Si [Fd-3m, No. 227], periodically ordered alloy containing 1 B_Si per 8 Si lattice sites, neutral Si7B cell of symmetry P-43m, in tension along [111], other stresses relaxed by r²SCAN => shortest Si-B distance (among the unstrained crystal's neighbours, at the highest stress) 2.07 Å, longest Si-B distance (among the unstrained crystal's neighbours, at the highest stress) 2.57 Å, shortest Si-Si distance (among the unstrained crystal's neighbours, at the highest stress) 2.38 Å, longest Si-Si distance (among the unstrained crystal's neighbours, at the highest stress) 2.64 Å